Simulation summary

LDA run on Si3C2Ge (space group I-4m2), B substituting for C, 1 in 10 (remark: doubtful: it includes the strain energy of another functional's geometry) finished: substitutional energy = -0.52 eV
PET-OMat-S+D3(BJ) (machine-learned potential) run on MoSTe, Bi incorporated on the Te sublattice (Bi_Te) in a sheet, 1 of 12 replaced finished: substitutional energy = 0.87 eV
TPSS run on GeSb₂Te₄ (space group R3̄m), Al incorporated on the Ge sublattice (Al_Ge), 1 of 4 replaced (remark: doubtful: it includes the strain energy of another functional's geometry) finished: substitutional energy = -0.69 eV
PBE run on D03 AlCu₃ (space group Fm3̄m), Co incorporated on the Cu sublattice (Co_Cu) (next to 4 Al and 4 Cu), 1 of 24 replaced (remark: doubtful: it includes the strain energy of another functional's geometry) finished: substitutional energy = -0.07 eV
r2SCAN run on ilmenite-type MgSnO3 (space group R-3), Li substituting for Mg, 1 in 8 finished: substitutional energy = 4.36 eV
MACE-MPA-0 (machine-learned potential) run on CdHg2Te3 (space group P3m1), As substituting for Te (next to 4 Hg), 1 in 12 finished: substitutional energy = 0.77 eV
LDA run on Hf₃N₄Nb (space group Pm3̄m), O incorporated on the N sublattice (O_N) (next to 6 Hf), 1 of 16 replaced (remark: doubtful: it includes the strain energy of another functional's geometry) finished: substitutional energy = -1.08 eV
PBEsol run on GeMgO₆SnZn (space group R3), In incorporated on the Mg sublattice (In_Mg), 1 of 4 replaced finished: substitutional energy = 4.08 eV
PET-OMat-S (machine-learned potential) run on HfN₄Ti₂Zr (space group I4̄m2), Bi incorporated on the Ti sublattice (Bi_Ti) (site 2 of 2), 1 of 8 replaced finished: substitutional energy = 7.43 eV
PET-MAD-S 1.6 (machine-learned potential) run on CMg₃Te (space group Pm3̄m), Bi incorporated on the Te sublattice (Bi_Te), 1 of 8 replaced finished: substitutional energy = 1.41 eV
PBE run on AlGaP₂ (space group P4̄m2), Cd incorporated on the Al sublattice (Cd_Al), 1 of 8 replaced (remark: doubtful) finished: substitutional energy = 1.96 eV
r2SCAN run on GeHfSi₃Ti₃ (space group Pm), Zr incorporated on the Ti sublattice (Zr_Ti) (site 3 of 3), 1 of 12 replaced finished: substitutional energy = -0.29 eV
PBE+D3(BJ) run on MoS₄Zr (space group P6̄m2), Cl incorporated on the S sublattice (Cl_S) (next to 3 Zr), 1 of 16 replaced finished: substitutional energy = -0.79 eV
PET-OMat-S (machine-learned potential) run on Ag₆AlSn (space group Pmm2), Cu incorporated on the Ag sublattice (Cu_Ag) (site 4 of 4), 1 of 24 replaced finished: substitutional energy = 0.18 eV
r2SCAN run on HfSi₈Ti₂Zr (space group Cm), Sb incorporated on the Si sublattice (Sb_Si) (site 5 of 6), 1 of 16 replaced (remark: doubtful: it includes the strain energy of another functional's geometry) finished: substitutional energy = 1.78 eV
rSCAN run on CHfN₃Zr₃ (space group P3m1), P incorporated on the C sublattice (P_C), 1 of 4 replaced (remark: doubtful: it includes the strain energy of another functional's geometry) finished: substitutional energy = 1.13 eV
WC run on willemite-II N₄Si₃ (space group I4̄3d), O incorporated on the N sublattice (O_N), 1 of 16 replaced (remark: doubtful: it includes the strain energy of another functional's geometry) finished: substitutional energy = 0.85 eV
PBEsol run on Al₆NbTa (space group C2/m), Zn incorporated on the Al sublattice (Zn_Al) (next to 8 Al, 1 Nb and 3 Ta), 1 of 18 replaced finished: substitutional energy = 0.38 eV
LDA run on In₂MgSe₄ (space group R3̄m), Ga incorporated on the Mg sublattice (Ga_Mg), 1 of 4 replaced (remark: doubtful: it includes the strain energy of another functional's geometry) finished: substitutional energy = 1.88 eV
PET-OMAD-S (machine-learned potential) run on C₂NbSi (space group P6₃mc), As incorporated on the C sublattice (As_C) (next to 3 Nb and 1 Si), 1 of 16 replaced finished: substitutional energy = 1.01 eV
MACE-MPA-0 (machine-learned potential) run on F₂Pb (space group Immm), Bi incorporated on the Pb sublattice (Bi_Pb), (110)-oriented, in-plane biaxial strain of +1.6%, 1 of 8 sites doped (remark: doubtful) finished: substitutional energy = 1.17 eV
vdW-DF2 run on MoN₂W (space group P6₃/mmc), S incorporated on the N sublattice (S_N), 1 of 16 replaced (remark: doubtful: it includes the strain energy of another functional's geometry) finished: substitutional energy = 2.50 eV
PET-OMat-S (machine-learned potential) run on Ge₂SiSn (space group P3m1), Sb incorporated on the Sn sublattice (Sb_Sn), 1 of 9 replaced finished: substitutional energy = 0.25 eV
PW91 run on cubic Ag₂O (space group Pn3̄m), P incorporated on the O sublattice (P_O), 1 of 8 replaced (remark: doubtful: it includes the strain energy of another functional's geometry) finished: substitutional energy = 1.25 eV